Computed values

Within r2SCAN, DyTiSi (P4/nmm) (remark: 4f moments left out) is found to have a magnetic moment per atom of 0.15 μ_B/atom.